DFT results

monoclinic C₁₀H₄F₃NO₂S (P2₁/c), P = 4 GPa by DD-r2SCANH => calculated min. direct gap 4.903 eV
monoclinic Cs₄ZnCdSb₂H₂ (Pm), uniaxial strain ∥ [001]: -1% by DFT (PBEsol) => calculated min. direct gap 1.318 eV